Q: What does r2SCAN on HSE06 geometries give for substitutional copper on the silicon site in α-quartz SiO2 [P3221, #154] (charge +1, spin 2, about C2 symmetry, nucleus: O with 1 Si at 1.65 Å and 1 Cu at 1.74 Å, 1.74 Å from the atom with the most spin, mean of 2 alike) (remark: a lower, rearranged state exists; in a test radical the isotropic part was over 25% off the all-electron value)?
A: The isotropic part of the ¹⁷O hyperfine tensor is -17.1 MHz and the ¹⁷O anisotropic HFCC A_aniso (A∥ = A_iso + 2A_aniso) is -10.7 MHz.

Task: estimate the r2SCAN on HSE06 geometries result for a pair made of substitutional indium on the hafnium site and an oxygen-site vacancy in monoclinic HfO2 [P21/c, #14] (charge +2, spin 1/2, on the O site with 3 Hf at a mean 2.08 Å, about C1 symmetry, nucleus: O with 3 Hf at 2.04 to 2.20 Å, 2.5 Å from the atom with the most spin) (remark: in a test radical the isotropic part was over 25% off the all-electron value).
Answer: isotropic part of the ¹⁷O hyperfine tensor -30.5 MHz and ¹⁷O anisotropic HFCC A_aniso (A∥ = A_iso + 2A_aniso) -26.0 MHz